Simulation summary

Task: estimate the GGA-PBEsol result for a neutral missing Sc atom (site 2 of 3) in orthorhombic ordered Sc₀.₇₅In₀.₂₅N (Cmmm, orthorhombic) (32-atom simulation cell, with respect to the elemental phases) (remark: doubtful).
Answer: defect formation energy 9.35 eV

Q: What does HSE06 hybrid DFT give for tetragonal Bi₂ErO₄I (P4/mmm, tetragonal)?
A: The calculated widest gap near the Fermi level is 2.422 eV, the calculated gap between filled and empty levels is 2.422 eV and the largest spin moment on one atom is 2.971 μB.

Q: What does r2SCAN meta-GGA give for orthorhombic Al₃PtSr (Fmm2, orthorhombic)?
A: The density of states within about 0.4 eV of the Fermi level is 0.433 states/eV per atom, the shear modulus (Hill average) is 41.06 GPa, the Young's modulus (Hill average) is 105.4 GPa, the Poisson's ratio (Hill average) is 0.284, the longitudinal speed of sound in a polycrystal is 4.837 km/s and the transverse speed of sound in a polycrystal is 2.658 km/s.

Task: estimate the HSE06 hybrid DFT result for a (100) slab of tetragonal W₂Ti₂CN (I4̄m2, tetragonal) (d_slab = 8.4 Å).
Answer: density of states within about 0.2 eV of the Fermi level 0.473 states/eV per atom